DFT results

Within r2SCAN+D3(BJ)-ATM, neutral carbon on the nitrogen site in Zr3CN in R-3 (pure-element reservoirs, 30-atom supercell) is found to have a ΔEf of 2.12 eV.

Within PBE+D3(BJ), a neutral W-on-Mo antisite in WMoS3Se in P3m1 (24-atom cell, from the pure elements) is found to have a ΔEf of 0.14 eV.

Within PBEsol, a neutral O interstitial in SnGe in P63mc (36-atom cell, Ge-rich) is found to have a ΔEf of -1.44 eV.

Within PET-OMat-S (machine-learned potential), a neutral C vacancy (site 1 of 4) in Si5C4Ge in Cm (30-atom cell, from the pure elements) is found to have a ΔEf of 3.08 eV.

Within PBEsol, neutral interstitial lithium in Sn6GeSi5 in P1 (pure-element reservoirs, 24-atom supercell) is found to have a ΔEf of -0.30 eV.

Within PET-MAD-S 1.6 (machine-learned potential), a neutral tin vacancy in SnGe4 in Cm (30-atom simulation cell, Ge-rich chemical potentials) is found to have a ΔEf of 2.68 eV.

A neutral gallium vacancy in InGaAsSb in R3m (pure-element reservoirs, 28-atom supercell) was studied in SevenNet-l3i5 (machine-learned potential), where its ΔEf equals 1.25 eV.

A neutral Ga vacancy in In2GaAlO6 in R3 (40-atom cell, from the pure elements) was studied in MACE-MPA-0 (machine-learned potential), where its ΔEf equals 7.45 eV.

Within r2SCAN+D4, a neutral single vacancy in Se in P3121 (pure-element reservoirs, 27-atom supercell) (remark: doubtful: it includes the strain energy of another functional's geometry) is found to have a ΔEf of 1.23 eV.

Within SevenNet-l3i5 (machine-learned potential), a neutral N vacancy (site 3 of 4) in AlBN2 in Cm (under -0.5% of biaxial strain in the (001) plane (on the ordered crystal's own axes), 32-atom cell, from the pure elements) is found to have a ΔEf of 5.26 eV.

Neutral tantalum on the niobium site in TaNbCN in R3m (pure-element reservoirs, 28-atom supercell) was studied in PBE, where its ΔEf equals 0.11 eV.

A neutral iron vacancy in Fe2Ni in Immm (27-atom simulation cell, Fe-rich chemical potentials) was studied in PET-OMat-S (machine-learned potential), where its ΔEf equals 1.60 eV.

A neutral Li interstitial in Sb2SSeI2 in Pmn21 (24-atom cell, from the pure elements) was studied in PBE+D3, where its ΔEf equals -0.94 eV.

A neutral nitrogen vacancy in ScCu2N2Cl in P-6m2 (pure-element reservoirs, 24-atom supercell) was studied in PBEsol, where its ΔEf equals -0.91 eV.

Within PET-OMat-S (machine-learned potential), a neutral N interstitial in GaAl2N3 in P-3m1 (24-atom cell, from the pure elements) is found to have a ΔEf of 4.26 eV.

Within SevenNet-0 (machine-learned potential), neutral interstitial boron in Ga2BP3 in Cc (pure-element reservoirs, 36-atom supercell) is found to have a ΔEf of 1.37 eV.